Simulation summary

PBE0-D3(BJ) on r²SCAN+rVV10 geometries gives one H2O molecule in a-SnO2 (min.-energy site, 1 cell, d(center–nearest atom) = 2.3 Å in pristine glass, min. contact d(H···O) = 1.38 Å) (remark: not checked against measurements; a learned potential made the glass; for the intact gas, which may also react with the glass) a solution energy (relative to the free gas, negative if bound) of -1.26 eV.